Computed values

wurtzite GaN (P63mc), Fe on Ga's site next to Li on Ga's site, charge +1, spin 3, about Cs symmetry, nucleus: Ga with 4 N at 1.93 to 1.95 Å, 5.57 Å from the atom with the most spin, mean of 2 alike by r2SCAN on HSE06 geometries (remark: may be spin-contaminated) => ⁶⁹Ga quadrupole coupling constant 11.9 MHz, local spin population from Voronoi analysis -0.007 electrons